Simulation summary

When the reaction Mo(CO)6 → Mo(CO)5* + CO on α-cristobalite SiO2(101) with 4.9 Si-H per nm² (1.63 nm² cell) is calculated with optB88-vdW//r2SCAN+rVV10 (remark: not checked against measurements), the reaction energy to the adsorbed products, relative to the separated reactants is 0.66 eV, the ΔE, separated reactants → separated products is 0.82 eV and the desorption energy of the gaseous by-product is 0.16 eV.
We ran HSE06-D3(BJ)//r2SCAN+rVV10 on tetrakis(dimethylamido)hafnium adsorbed on amorphous HfO2 surface with 6.7 F atoms per nm² (A = 1.19 nm² per cell) (remark: not checked against measurements; one patch of a glass that a learned potential made; the slab has a lower form) and found that its molecular adsorption energy, E(surface + molecule) − E(surface) − E(molecule) is -2.93 eV.
When the reaction [C2H5S2]* + Ru(EtCp)2 → EtCp* + [C2H5S2]Ru(EtCp)* (Ru(EtCp)2 = bis(ethylcyclopentadienyl)ruthenium) at a full inhibitor layer of 1,2-ethanedithiol (bound by ethanedithiol → C2H5S2* + ½ H2; 3.4 per nm²), less one molecule per cell, on clean (100)-oriented TiN surface (lateral cell area 1.78 nm², under 10 Pa of gas) is calculated with transition-state theory on optB88-vdW//r2SCAN+rVV10 (remark: not checked against measurements; an unconfirmed saddle; other bonds change too; the product can fall back, so it assumes a further step that takes 1 s; the reference layer relaxed to a lower form; with estimated vibrations), the log10(r_net / s⁻¹) per site at 150 °C, competing reactions neglected is -13.4, the log10(r_net / s⁻¹) per site at 250 °C, competing reactions neglected is -12.6 and the log10(r_net / s⁻¹) per site at 350 °C, competing reactions neglected is -12.8.
We ran transition-state theory on r2SCAN+rVV10 on the reaction Ru(acac)3 → C15H20O6Ru* + H* (by C-H scission; Ru(acac)3 = tris(acetylacetonato)ruthenium) at a full inhibitor layer of bis(dimethylamino)dimethylsilane (bound by SiMe2(NMe2)2 → SiC6H17N2* + ½ H2; 1.9 per nm²) on Ru(0001) (clean surface) (lateral cell area 1.57 nm², under 10 Pa of gas) (remark: not checked against measurements; assumes that the H is carried off; with estimated vibrations) and found that its log10(r_net / s⁻¹) per site at 150 °C, competing reactions neglected is -1.3, its log10(r_net / s⁻¹) per site at 250 °C, competing reactions neglected is -2.3 and its log10(r_net / s⁻¹) per site at 350 °C, competing reactions neglected is -3.0.
We ran rev-vdW-DF2//r2SCAN+rVV10 on the reaction C4H9S* + H2 → BuSH + H* at a full inhibitor layer of butanethiol (bound by BuSH → C4H9S* + ½ H2; 6.1 per nm²) on W(110) (clean surface) (A = 1.48 nm² per cell) (remark: r2SCAN+rVV10 missed its lab check on layers' densities and losses; a higher saddle may lie on the way; a lower path may exist) and found that its E_TS relative to the separated reactants is 0.84 eV and its largest step barrier relative to a minimum on the path is 1.72 eV.